Simulation summary

La4Au2Zn3Ag3 in Fmm2 | r²SCAN | density of electronic states g(E) within roughly 0.4 eV on either side of the Fermi level: 0.707 states/eV per atom
W2OF8 in C2/m, +2.4% biaxial strain in the (001) plane | LDA | density of electronic states g(E) within roughly 0.4 eV on either side of the Fermi level: 0.492 states/eV per atom | strain energy E<sub>s</sub>: 1.912 meV/atom | average in-plane stress (σ<sub>xx</sub> + σ<sub>yy</sub>)/2 (tensile > 0): 0.850 GPa
TiTeH<sub>2</sub> in Cm | PBEsol | density of electronic states g(E) within roughly 0.4 eV on either side of the Fermi level: 0.282 states/eV per atom | highest Γ-point phonon frequency of the simulation cell: 1192 1/cm
Tl3InP2Bi2 in C2 | r2SCAN+D3(BJ) | density of electronic states g(E) within roughly 0.4 eV on either side of the Fermi level: 0.112 states/eV per atom
Ga<sub>3</sub>Al<sub>3</sub>P<sub>2</sub>Sb<sub>4</sub> in P3m1, on the lattice of Ga3Al3P2As4 | LDA | density of electronic states g(E) within roughly 0.4 eV on either side of the Fermi level: 0.075 states/eV per atom
W<sub>5</sub>VN<sub>6</sub> in P-6m2 | HSE06 | density of electronic states g(E) within roughly 0.4 eV on either side of the Fermi level: 0.399 states/eV per atom
Nb<sub>6</sub>C<sub>2</sub>ON<sub>3</sub> in Cm, -2.4% biaxial strain in the (001) plane | r²SCAN | density of electronic states g(E) within roughly 0.4 eV on either side of the Fermi level: 0.147 states/eV per atom | strain energy E<sub>s</sub>: 24.37 meV/atom | average in-plane stress (σ<sub>xx</sub> + σ<sub>yy</sub>)/2 (tensile > 0): -14.38 GPa
HfPdAuIn in Imm2 | PBEsol | density of electronic states g(E) within roughly 0.4 eV on either side of the Fermi level: 0.415 states/eV per atom | highest Γ-point phonon frequency of the simulation cell: 155.9 1/cm
LaAg2Zn2 in Fmmm | HSE06 | density of electronic states g(E) within roughly 0.4 eV on either side of the Fermi level: 0.577 states/eV per atom
CuScBiCrO<sub>6</sub> in Cm | r²SCAN | density of electronic states g(E) within roughly 0.4 eV on either side of the Fermi level: 0.193 states/eV per atom | spin polarisation near the Fermi level: 96.41 % | highest Γ-point phonon frequency of the simulation cell: 645.7 1/cm | maximum local spin moment: 1.952 Bohr magnetons
Ti<sub>3</sub>Mo<sub>2</sub>WB<sub>6</sub> in C2 | PBEsol | density of electronic states g(E) within roughly 0.4 eV on either side of the Fermi level: 0.230 states/eV per atom | Voigt–Reuss–Hill shear modulus: 231.1 GPa | Young's modulus (Voigt–Reuss–Hill average): 545.9 GPa | ν (Hill average): 0.181 | longitudinal wave velocity of the polycrystalline aggregate: 8.612 km s⁻¹ | shear sound speed (polycrystalline): 5.372 km s⁻¹
NbSi<sub>5</sub>C<sub>6</sub> in P3m1 | vdW-DF-cx | density of electronic states g(E) within roughly 0.4 eV on either side of the Fermi level: 0.201 states/eV per atom